Computed values

FeSc15O24 (R-3) by r2SCAN → formation energy per atom -3.71 eV per atom
Ce2Rh2O7 (Fd-3m, #227) by r2SCAN → shear modulus μ 88 GPa, modulus of elasticity 232 GPa